Computed values

According to HSE06, a defect pair of Hf-site Zr and Hf-site Sc in monoclinic hafnium(IV) oxide (charge 0, spin 1/2, about C1 symmetry, nucleus: Sc with 7 O at 2.06 to 2.33 Å, part of the defect, 2.19 Å from the atom with the most spin) (remark: not checked against measurements) has a CQ(⁴⁵Sc) of -12.6 MHz and an EFG asymmetry parameter η of 0.06.
According to DD-PBE0 on HSE06 geometries, Sc on Al's site next to Zr on Al's site in wurtzite AlN (P63mc) (charge 0, spin 1/2, about C1 symmetry, nucleus: Sc with 4 N at 2.05 to 2.10 Å, part of the defect, 3.02 Å from the atom with the most spin) (remark: not checked against measurements; the sign means little, as η is near 1) has a CQ(⁴⁵Sc) of 15.4 MHz.
At the r2SCAN on HSE06 geometries level, Hf-site Sc in ordered Hf0.5Zr0.5O2 (Pc) (polar orthorhombic phase, Hf and Zr in alternate (001) planes, charge +1, spin 1, about C1 symmetry, nucleus: Sc with 7 O at 2.08 to 2.25 Å, part of the defect, 2.15 Å from the atom with the most spin) (remark: not checked against measurements; a lower, rearranged state exists; the sign means little, as η is near 1) shows a CQ(⁴⁵Sc) of 12.0 MHz.